{"compound": "H guest atom in an interstitial hole of the asymmetric 70° (10 -6 -4 1)/(8 -6 -2 -9) grain boundary of A3 (hcp) Ru", "system": "site ranked 1 of 112 from the most stable by a learned potential, 0.99 solute atoms per nm²", "method": "PBEsol + Landauer transport", "remark": "the same calculation in r2SCAN missed its lab check on pure metals' clean boundaries", "additional specific resistance due to the solute [fΩ m²]": 0.008, "RA product [fΩ m²]": 0.771, "mean electron reflection probability for incidence from the (10 -6 -4 1) grain [%]": 51.8, "mean electron reflection probability for incidence from the (8 -6 -2 -9) grain [%]": 57.7, "specific Landauer conductance (per unit area) [×10¹⁵ S/m²]": 0.7103}
{"compound": "Mo at the Σ5 (310)[001] symmetric tilt grain boundary of Rh (fcc)", "system": "substituting for Rh, 1.09 solute atoms per nm²", "method": "PBEsol + Landauer transport", "remark": "the same calculation in r2SCAN missed its lab check on pure metals' clean boundaries; may not be converged", "additional specific resistance due to the solute [fΩ m²]": 0.027, "RA product [fΩ m²]": 0.570, "average reflection probability R [%]": 57.3, "specific Landauer conductance (per unit area) [×10¹⁵ S/m²]": 1.005}
{"compound": "interstitial S at a high-Σ asymmetric grain boundary in bcc Mo (Σ75, (3 -4 0)/(2 -11 10), 52.2°)", "system": "site ranked 13 of 93 from the most stable by a learned potential, 0.67 solute atoms per nm²", "method": "PBEsol + Landauer transport", "remark": "the same calculation in r2SCAN missed its lab check on pure metals' clean boundaries", "additional specific resistance due to the solute [fΩ m²]": 0.019, "RA product [fΩ m²]": 0.925, "mean electron reflection probability for incidence from the (3 -4 0) grain [%]": 53.3, "mean electron reflection probability for incidence from the (2 -11 10) grain [%]": 52.6, "specific Landauer conductance (per unit area) [×10¹⁵ S/m²]": 0.5723}
{"compound": "Al at the Σ9 (221)[1-10] symmetric tilt grain boundary in fcc Cu", "system": "substituting for Cu, 2.61 solute atoms per nm²", "method": "PBEsol + Landauer transport", "remark": "the same calculation in r2SCAN missed its lab check on pure metals' clean boundaries; the solute hardly binds there; the solute's site lies off the boundary plane; may not be converged", "additional specific resistance due to the solute [fΩ m²]": 0.023, "RA product [fΩ m²]": 0.269, "average reflection probability R [%]": 23.5, "specific Landauer conductance (per unit area) [×10¹⁵ S/m²]": 0.8722}
{"compound": "CsCl-type NiAl Σ3 (112)[1-10] symmetric tilt boundary with Sn replacing Ni", "system": "2.49 solute atoms per nm²", "method": "r2SCAN + Landauer transport", "remark": "this method missed its lab check on pure metals' clean boundaries; the solute changed the boundary's structure; may not be converged", "additional specific resistance due to the solute [fΩ m²]": 0.142, "RA product [fΩ m²]": 0.433, "average reflection probability R [%]": 31.2, "specific Landauer conductance (per unit area) [×10¹⁵ S/m²]": 0.7211}
{"compound": "Ag at the Σ5 (210)[001] symmetric tilt grain boundary in fcc Ir", "system": "substituting for Ir, 3.03 solute atoms per nm²", "method": "LAK + Landauer transport", "remark": "the same calculation in r2SCAN missed its lab check on pure metals' clean boundaries; may not be converged", "additional specific resistance due to the solute [fΩ m²]": 0.155, "RA product [fΩ m²]": 0.639, "average reflection probability R [%]": 56.3, "specific Landauer conductance (per unit area) [×10¹⁵ S/m²]": 0.8811}
{"compound": "Ni_Al substitution at the (101)[010] STGB in θ-CuAl2", "system": "4.34 solute atoms per nm²", "method": "PBEsol + Landauer transport", "remark": "the same calculation in r2SCAN missed its lab check on pure metals' clean boundaries; a lower structure of the clean boundary exists; the functionals differ widely on the added resistance; may not be converged", "additional specific resistance due to the solute [fΩ m²]": -0.021, "RA product [fΩ m²]": 0.617, "average reflection probability R [%]": 38.4, "specific Landauer conductance (per unit area) [×10¹⁵ S/m²]": 0.6231}
{"compound": "interstitially dissolved F at the Σ3 (111)[1-10] symmetric tilt grain boundary in CsCl-type RuAl", "system": "1.62 solute atoms per nm²", "method": "PBEsol + Landauer transport", "remark": "the same calculation in r2SCAN missed its lab check on pure metals' clean boundaries; may not be converged", "additional specific resistance due to the solute [fΩ m²]": -0.21, "RA product [fΩ m²]": 1.29, "average reflection probability R [%]": 64.0, "specific Landauer conductance (per unit area) [×10¹⁵ S/m²]": 0.4979}